Simulation summary

ZnTaNbN4 (Imma)
functional: SCAN0
mean atomic volume: 11.7 Å^3/atom